First-principles data

HCOOH* dissociation to HCO* + OH* on Rh(111) with 1.9 acac/nm² preadsorbed, 1.57 nm² cell, acac: acetylacetonate | harmonic transition-state theory on optB88-vdW//rev-vdW-DF2 (remark: the same calculation in rev-vdW-DF2 missed its lab check on clean surfaces' barriers; any barrier to entering the layer is left out) | log10(s_r) at 300 °C, with s_r the reactive sticking coefficient without blocking by the layer -0.4